Calculations on neutral Al on the Co site (Al(Co)) (site 1 of 2) in VCo₄Al₅ [P4/mmm, #123] (40-atom supercell, elemental reference states) with PET-OMat-S (machine-learned potential) yield a defect formation energy of 1.8 eV.
Calculations on Na-site Pb (Pb(Na)) in NaTlO₂ [P6₃/mmc, #194] (1-in-8 replacement) with DFT-LDA (remark: doubtful: it includes the strain energy of another functional's geometry) yield an energy of substitution of 1.7 eV.
With DFT (r2SCAN), we obtain for P-site Se (Se(P)) (site 2 of 2) in Hg₂Ge₂P₃As [C2, #5] (1-in-12 replacement) a lattice parameter a of 12.45 Å, a lattice parameter b of 5.822 Å, a c-axis length of 5.849 Å, a mean dopant-site bond length (CN = 4) of 2.698 Å and a relative change in volume per atom of 2.242 %.
With PET-OMAD-S (machine-learned potential), we obtain for In₄Ga₂SbP₅ [C2, #5] an incompressibility of 63 GPa.
With SG4, we obtain for Br substituting for S (site 2 of 7) in TaW3S7Se [Cm] (1 in 14) (remark: doubtful: the average over energy may be far from the value at the Fermi level itself, and can even change the other way) a D(E) averaged from about 0.4 eV below to about 0.4 eV above E_F of 0.224 states/eV per atom.
With MS-B86bl, we obtain for Ba₃MgAg₂ [P4/mmm, #123] a D(E) averaged from about 0.2 eV below to about 0.2 eV above E_F of 1.030 states/eV per atom.
Calculations on Ta-site Pb (Pb(Ta)) in 2H-tantalum disulfide (1-in-8 replacement) with DFT-LDA (remark: doubtful: it includes the strain energy of another functional's geometry) yield an energy of substitution of 5.4 eV.
With hybrid DFT (HSE06), we obtain for the (10-10) surface of SrNiCu2 [R-3m] (7.1 Å film) a work function φ of 3.4 eV.
Calculations on P-site Si (Si(P)) in Sr₂PAt [R-3m, #166] (1-in-7 replacement) with mBEEF yield a M_tot per cell of 0.995 Bohr magnetons and a highest spin magnetic moment among all atomic sites of 0.196 Bohr magnetons.
With hybrid DFT (HSE06), we obtain for C-site P (P(C)) (next to 3 Hf, 2 Nb and 1 Ta) in Hf₃Ta₂NbC₆ [P-1, #2] (1-in-12 replacement) a D(E) averaged from about 0.4 eV below to about 0.4 eV above E_F of 0.247 states/eV per atom.
Calculations on Cd₂Zn₂Se₃Te [R3m, #160] with Stillinger-Weber (force field) yield a C44 of 28.68 GPa, an isotropic Poisson ratio (VRH) of 0.285, a longitudinal wave velocity of the polycrystalline aggregate of 4.278 km s⁻¹, a transverse sound velocity v_t of the polycrystalline aggregate of 2.345 km s⁻¹ and an elastic-constant Debye temperature T_D of 260.9 K.
With DFT-LDA, we obtain for Ag₂In₂GeO₆ [C2/m, #12] a harmonic average of the effective mass of holes over crystal directions of 1.833 m0.
Calculations on neutral Mg on the Cu site (Mg(Cu)) in stannite MgCu₂SnSe₄ (32-atom supercell, elemental reference states) with DFT (PBEsol) yield a defect formation energy of -1.2 eV.
Calculations on S-site P (P(S)) (2-fold site) in PdGeS₂Se [C2/m, #12] (1-in-12 replacement) with vdW-DF2 (remark: doubtful) yield a theoretical width of the largest electronic gap close to E_F of 0.417 eV.
With r2SCAN+rVV10, we obtain for a neutral Pb vacancy in RbPbAs [P63mc] (24-atom cell) (remark: doubtful: the moment doesn't fit the electron count, so bands are partly filled on this k-mesh) a M_tot per cell of 1.333 Bohr magnetons and a highest spin magnetic moment among all atomic sites of 0.317 Bohr magnetons.
Calculations on Ba₄Mo₂S₇O [C2/m, #12] with SOGGA (remark: doubtful: it includes the strain energy of another functional's geometry) yield a ΔH_mix relative to Ba₂MoO₄ (I4/mmm) and Ba₂MoS₄ (I4/mmm) of -8.483 meV per atom.